First-principles data

* lanthanum bismuth oxide (La3BiO) (R-3m), substitutional W impurity at the Bi site (W_Bi), 1 out of 7: r2SCAN N(E) within ~0.4 eV of E_F 0.885 states/eV per atom